DFT results

At the GGA-PBEsol level, MgLa2HfO6 [R3] shows an electron effective mass of 2.48 mₑ.
According to GGA-PBEsol, BSi2P [I-42d] (remark: doubtful: the gap is so narrow that the bands may be inverted) has an electron effective mass of 0.29 mₑ.
According to LDA, CsTlIn2Cl4 [P2/m] (remark: doubtful) has an electron effective mass of 0.44 mₑ.
According to vdW-DF3-opt2, BaCa2PBi [P4mm] has an electron effective mass of 0.20 mₑ.
At the GGA-PBEsol level, SrBiSbSnO6 [R3] (remark: doubtful) shows an electron effective mass of 1.45 mₑ.
According to GGA-PBEsol, ordered Rb0.5Cs0.5YS2 [P-6m2] has an electron effective mass of 0.51 mₑ.
According to LAK, LiHfIrGe [F-43m] has an electron effective mass of 0.54 mₑ.
At the WC level, the strontium calcium magnesium oxide SrCa2MgO4 [Cmmm] shows an electron effective mass of 0.59 mₑ.
According to rVV10, Zr2TiS5Se [Cm] (remark: doubtful) has an electron effective mass of 0.68 mₑ.
According to r²SCAN, ordered Hf0.5Zr0.5GeO4 [I-4] has an electron effective mass of 1.05 mₑ.
At the GGA-PBEsol level, the barium arsenide BaAs [P-62m] (remark: doubtful: the gap is so narrow that the bands may be inverted) shows an electron effective mass of 0.25 mₑ.
According to BEEF-vdW, ordered CdS0.2Te0.6Se0.2 [P1] has an electron effective mass of 0.06 mₑ.
At the LDA level, InGa2Al2P5 [Imm2] (remark: doubtful) shows an electron effective mass of 0.35 mₑ.
At the r2SCAN+D3(BJ)-ATM level, SrMgSe4 [I222] shows an electron effective mass of 0.38 mₑ.
At the LDA level, the sodium gallium tin oxide NaGaSnO4 [I-4] shows an electron effective mass of 0.37 mₑ.
According to r²SCAN, CsNaPH [P3m1] has an electron effective mass of 0.35 mₑ.
According to r²SCAN, BeZnTeS [Cm] (remark: doubtful) has an electron effective mass of 0.38 mₑ.
According to SOGGA, AuAlSeTe [I212121] (remark: doubtful: the gap is so narrow that the bands may be inverted) has an electron effective mass of 0.04 mₑ.
At the HLE16 level, Cs5AuSOSe [P4mm] shows an electron effective mass of 0.58 mₑ.
According to r²SCAN, the scandium zinc titanium oxide Sc2ZnTiO6 [R-3] (remark: doubtful) has an electron effective mass of 1.81 mₑ.
According to rVV10, Hf2Te2SeS7 [P1] (remark: doubtful) has an electron effective mass of 0.19 mₑ.
According to r2SCAN+D3(BJ)-ATM, Ba2SrTiSn2O9 [P-3m1] has an electron effective mass of 0.98 mₑ.
According to AK13, Na8SF6 [R-3] has an electron effective mass of 0.65 mₑ.
At the AM05 level, GeAlGaO4 [Cc] shows an electron effective mass of 1.07 mₑ.